According to r2SCAN, TaMo8 [I4/mmm] has a D_calc of 11.02 g/cc, a ΔE vs. competing phases of 3 meV atom⁻¹, a cohesive energy (E_coh) of 5.95 eV/atom and a D(EF) of 0.44 per eV per atom.

At the r2SCAN level, ordered AgTe0.5S1.5 [Cc] shows a D_calc of 5.14 g/cc, a ΔE vs. competing phases of -15 meV atom⁻¹ and a cohesive energy (E_coh) of 2.90 eV/atom.